Computed values

compound & symmetry & theory & result \\
\hline
NaCl-type CsH & - & DFT (PBE) & hole effective mass (harmonic mean over directions) 0.756 m₀; Voigt–Reuss–Hill shear modulus 6.83 GPa; Hill Young's modulus E$_H$ 16.38 GPa; C$_{11}$ 20.85 GPa; C$_{12}$ 3.16 GPa \\
Ga2AlN3 & Imm2 & DFT (PBEsol) & hole effective mass (harmonic mean over directions) 0.470 m₀ \\